ZrPtS2Se2 [Pm] | DFT-LDA (remark: doubtful) | effective mass of electrons 0.55 m_0